| Formula | Space group | System | Functional | Remark | Result |
|---|---|---|---|---|---|
| Ni(CO)4 adsorbed on Ni/Si-terminated NiSi(111) precovered with 6.9 CO per nm² | - | 1.16 nm² cell | RPBE//rev-vdW-DF2 | the same calculation in rev-vdW-DF2 missed its lab check on clean surfaces; the surface itself rearranges; an adsorbed state may be short-lived; it binds differently on the clean surface | shift in adsorption energy vs. the clean surface (positive if weaker) -0.10 eV |
| O vacancy near the a-Al2O3/ZnO(11-20) interface | - | 5.5 Å into the ZnO from interface 1, total charge 0, reaction: the O vacancy + H2 → 2 H on its cations | RPBE | one path at one site in one model; not checked against measurements | forward barrier height 0.58 eV; reverse reaction barrier 1.31 eV; ΔE = E_final − E_initial -0.73 eV |
| α-cristobalite SiO2(101) with 4.9 single silanols per nm² | - | one impact of a neutral 50 eV Ar atom, incident along the normal, on a line that passes 0.60 Å from H 0.1 Å above the top and 1.31 Å from O 0.3 Å below the top, slab at 0 K, at the moment of the greatest force on the projectile | RPBE on r²SCAN geometries | not checked against measurements; one trajectory, not a mean | potential energy relative to the slab at rest and the projectile at infinity 27.29 eV |
| Mo(PF3)6 adsorbed on Mo/Si-terminated tetragonal MoSi2(110) | - | - | r²SCAN+rVV10//rev-vdW-DF2 | the same calculation in rev-vdW-DF2 missed its lab check | E_ads (negative if bound) -0.77 eV; E_f (vs. Mo(s), HF(g), PH3(g), H2(g)) -13.52 eV |
| α-Al2O3 | R-3c | (N(O) + Si(Al)) complex, charge -1, spin 1/2, about C1 symmetry, nucleus: O with 3 Al at 1.78 to 1.90 Å, 2.36 Å from the atom with the most spin | r²SCAN on HSE06 geometries | this charge is never the stable one; in a test radical the isotropic part was over 25% off the all-electron value | ¹⁷O hyperfine coupling (Axx + Ayy + Azz)/3 -77.7 MHz; anisotropic ¹⁷O hyperfine coupling constant b (A∥ = a + 2b) -9.48 MHz |
| NiAl | Pm-3m | freestanding [111]-oriented nanowire, 1.92 nm in diameter,, 122-atom Al61Ni61 repeat unit | PBEsol on rescaled r²SCAN geometries | this method missed its lab check on elements' work functions | work function 4.75 eV |
| orthorhombic GeSe | - | point defect Au(i) | DD-RSH-CAM | this charge state isn't settled | shortest Au–Ge separation, defect charge +1 2.42 Å; shortest Au–Ge separation, defect charge 0 2.43 Å; shortest Au–Se separation, defect charge -1 2.49 Å |
| interstitial O in amorphous In-Zn-O with an In/Zn atomic ratio of 1/2 | - | at a site where it rests at charge 0 as a peroxide ion, with O bonded to Zn at 1.97 Å, Zn at 2.08 Å, and O bonded to In at 2.13 Å, In at 2.23 Å, Zn at 2.42 Å | HSE06 (relaxed in HSE06) | a learned potential made the glass; not checked against measurements, and a related check on crystals missed; one site in one model; includes a lasting rearrangement of the glass | effective U parameter (correlation energy) -0.78 eV |
| B1 MgO | - | (Li(Mg) + V(O)) complex, charge -1, atom: Li with 5 O at 2.08 to 2.17 Å, part of the defect | HSE06 ΔSCF on r²SCAN geometries | such values missed their lab check, which had only other elements | Li 1s XPS chemical shift vs. Li on the Mg site (q = -1) -0.34 eV |
| 4H-SiC | - | gallium atom occupying a silicon lattice site paired with a vanadium atom occupying a silicon lattice site, 4H polytype, charge 0, on the Si site with 4 C at 1.89 to 1.90 Å and the Si site with 4 C at 1.88 to 1.89 Å, atom: Ga with 4 C at 1.98 to 2.05 Å, part of the defect | r2SCAN meta-GGA | - | ground-state Bader charge of Ga 1.25 e |
| argon diffusion along the Σ5 (310)[001] symmetric tilt grain boundary in fcc rhodium | - | - | DFT (PBEsol) | the same calculation in r2SCAN missed its lab check | total activation energy for diffusion along [001] 2.20 eV; total activation energy for diffusion along [1-30] 2.43 eV |
| reaction SiH3CH3* → CH3* + SiH3* on Si-terminated MnP-type RhSi(011) (b < a < c) with 12.6 Si per nm² preadsorbed | - | surface cell area 1.58 nm² | rev-vdW-DF2 | the search may have missed a lower arrangement of the layer | TS C···Si distance (bond cleavage) 2.25 Å; imaginary frequency of the transition state (magnitude, rigid slab) 329 1/cm; net adsorbate charge at the transition state from Bader analysis -0.07 e; ZPE correction to Ea,fwd -0.04 eV |
| amorphous In-Ga-Zn oxide (In:Ga:Zn = 3:2:1) | - | O atom (neighbours Ga at 1.87 Å (which has 5 O), In at 2.11 Å (6 O), In at 2.12 Å (6 O)), defect-free, quenched sample 7 | HSE06 ΔSCF on r²SCAN geometries | not checked against measurements; a learned potential made the glass | core-electron binding energy shift ΔCEBE of O 1s from the O mean in the defect-free film -0.29 eV |
| amorphous In-Zn oxide (In:Zn = 5:1) | - | O atom (bonded to 3 In and 1 Zn at 2.07 to 2.23 Å), defect-free, quenched sample 4 | r²SCAN with semicore states | such values missed their lab check; a learned potential made the glass | C_Q (e²qQ/h) of ¹⁷O 1.18 MHz |
| pristine Cu(110) | - | ordered monolayer of the thiol C18H38S (R-SH → RS* + ½ H2, R = octadecyl), 5.58 molecules per square nanometre, with 1 in the computational cell | rev-vdW-DF2 | not checked against measurements; without the metal adatoms that real thiolates bind; a thicker slab binds a little more weakly | reaction energy per molecule relative to the uncoated surface and gas-phase molecules (negative = favorable) -2.83 eV; areal reaction energy ΔE/A (uncoated surface and gas as reference, ΔE < 0 favorable) -15.8 eV/nm² |
| anion-substituted WZ GaN ([P] = 4.17% of anions) | - | stress: 0, cell: Ga48P2N46, polarization switching: homogeneous, path: via layered hexagonal | r²SCAN+rVV10 | not checked against measurements | ferroelectric switching barrier 510.5 meV per formula unit; energy of the switched state relative to the initial state, with the dopant sites unchanged 0.0 meV per formula unit; c-axis spontaneous polarization, half the polarization change on switching 131.7 μC cm⁻² |